First-principles data

With HSE06, we obtain for HfTiNbN3 in P3m1 (remark: doubtful: the result may have an error that comes from the set-up or the analysis) a density of states within about 0.4 eV of the Fermi energy of 0.331 states/eV per atom. Calculations on a substitutional palladium impurity at the ruthenium site (next to 8 Al, 2 Co, 1 Ni and 3 Ru) in Al6CoNi2Ru3 in Amm2, No. 38 (1 of 6 replaced) with GGA-PBEsol yield a density of states within about 0.4 eV of the Fermi energy of 0.395 states/eV per atom. With r²SCAN, we obtain for CoCu3Pt4 in P1, No. 1 a mean atomic volume of 13.4 Å^3/atom. With r²SCAN, we obtain for a (110)-oriented slab of EuIn4 (thickness ~9 Å, Sn replacing the outermost In atoms) (remark: doubtful) a density of states within about 0.2 eV of the Fermi energy of 0.475 states/eV per atom. With MACE-MPA-0 (machine-learned potential), we obtain for MnPd3S4 in P42/m, No. 84 a mean atomic volume of 18.2 Å^3/atom. With SevenNet-0 (machine-learned potential), we obtain for Ga2Y in P6/mmm, No. 191 an elastic stiffness coefficient c44 of 17.36 GPa, a Poisson's ratio νH in the Hill approximation of 0.373, a longitudinal wave velocity of the polycrystalline aggregate of 4.180 km s⁻¹, a polycrystalline transverse sound velocity of 1.879 km s⁻¹ and a Debye temperature from elastic constants of 228.1 K. With r²SCAN, we obtain for CaO3Sn in Cmcm, No. 63 (remark: doubtful) a hole effective mass mh* harmonically averaged over directions of 1.368 m₀. With HSE06+D3(BJ), we obtain for W substituting for Mo (site 3 of 4) in TaMo4Se10 in P1 (1 in 8) a ΔE_sub of 0.37 eV.